Simulation summary

Compound & Symmetry & System & Functional & Remark & Result \\
\hline
t-phase (P42/nmc) ZrO2 with Gd and Ga dopants on 6.25% and 6.25% of the cation sites and compensating vacancies on 3.12% of the O sublattice & - & stress-free, one quasi-random Zr28Gd2Ga2O62 cell & HSE06 on r2SCAN+rVV10 geometries & not checked against measurements; 4f levels left out & top of the occupied states relative to that of the polar Pca2_1 phase, anion-aligned -0.10 eV; conduction-band-minimum shift from the polar Pca21 phase's value, anion-aligned 0.30 eV \\
addition MoO2Br2(g) + HCHO(g) → Mo(HCOO)(OH)Br2(g) & - & - & PBE0-D3(BJ)//ωB97X-D3(BJ) & not checked against measurements & enthalpy of the transition state at 298 K relative to the separated reactants for step 2 of 2 on the triplet pathway 202.7 kJ/mol \\
orthorhombic YPd2Ge & Pnma & r2SCAN structure, axes c < b < a & r2SCAN+SOC + Boltzmann transport with a constant mean free path & not checked against measurements & transverse orbital magnetoresistance Δρ/ρ at Bλ = 100 T nm (averaged over three axes) 3.7 %; transverse orbital magnetoresistance Δρ/ρ at Bλ = 1000 T nm (averaged over three axes) 79 %; three-axis-averaged longitudinal orbital magnetoresistance at Bλ = 100 T·nm 0.83 %; three-axis-averaged longitudinal orbital magnetoresistance at Bλ = 1000 T·nm 12 % \\
tetragonal (P42/nmc) HfO2:Sc with Sc at a cation-site fraction of 6.25% and compensating V_O at an O-site fraction of 1.56% & - & clamped to the polar phase's (001) plane at 0% biaxial strain, in its own lowest orientation, one quasi-random Hf30Sc2O63 cell & r2SCAN+rVV10 & the tetragonal cell is distorted, and is tetragonal only on average & effective coordination of Sc atoms 6.0; mean interatomic distance from Sc to its bonded neighbors 2.133 angstrom; effective coordination of Hf atoms 6.6; mean interatomic distance from Hf to its bonded neighbors 2.131 angstrom; effective coordination of O atoms 3.4; mean interatomic distance from O to its bonded neighbors 2.131 angstrom \\